{"compound": "KCdAs", "space_group": "Pbca", "method": "DFT (r2SCAN)", "total magnetic moment per atom [μB/atom]": 0.00}